DFT results

Experimentally, As2Se3 (phase not stated) has a smallest direct gap of 2.0 eV (single crystal, 300 K, optical absorption). With HSE06, we obtain for arsenic triselenide in C2/m a calculated smallest direct band-gap energy E$_{g}$,dir of 0.70 eV.

Calculations on TaN2 in C2/m with r2SCAN yield a calculated E$_{gap}$ of 1.37 eV.

Calculations on Ca2GaSnN3 in Cmc21 with r2SCAN yield a calculated E$_{gap}$ of 2.03 eV.

Calculations on La$_{8}$Fe$_{4}$Ti$_{4}$GeAsP$_{2}$N$_{12}$ in Pmm2 (double counting: fixed, bands: pbesol, kelvin: 300) with PBEsol+DMFT at 300 K with a fixed double counting, paramagnetic yield an energy gap from paramagnetic DMFT of 0.0 eV, a m*/m$_{band}$ (DMFT) of 2.29, a DMFT Sommerfeld coefficient C$_{el}$/T per formula unit of 74.7 mJ/(mol K²), a maximum persistent local moment μ$_{loc}$ (one Cartesian component, paramagnetic DMFT) of 0.73 Bohr magnetons and a largest equal-time local moment along one axis in DMFT of 2.02 Bohr magnetons.

Calculations on YNiNbO$_{5}$ in P2$_{1}$/c with r2SCAN+U yield a mass per unit volume of 5.63 g/cm³ and an E$_{compound}$ − E$_{competing}$ phases of 229 meV per atom.

With r2SCAN+rVV10, we obtain for RuIrTaSe$_{6}$ in C2/m a mass per unit volume of 8.15 g/cm³, an E$_{compound}$ − E$_{competing}$ phases of 48 meV per atom and a cohesive energy of 4.95 eV per atom.

Calculations on MgAlVO$_{4}$ in Imma with HSE06 yield a calculated smallest direct band-gap energy E$_{g}$,dir of 2.90 eV.

With r2SCAN+U, we obtain for orthorhombic perovskite NaVF$_{3}$ a magnetization M of 0.00 μB/atom.

Calculations on Be$_{4}$BP in R$\bar{3}$m with r2SCAN yield a magnetization M of 0.00 μB/atom.

Calculations on CuNb$_{2}$Br$_{2}$F$_{12}$(010) surface in P$\bar{1}$ with r2SCAN+rVV10 yield a surface formation energy of 0.16 J m⁻².

With r2SCAN+U+rVV10, we obtain for NaNi$_{3}$O$_{6}$ in Cmcm a G-modulus of 44 GPa and a Young's modulus E of 111 GPa.

With r2SCAN+rVV10, we obtain for PtOF$_{2}$ in C2/m a formation energy of -1.13 eV per atom.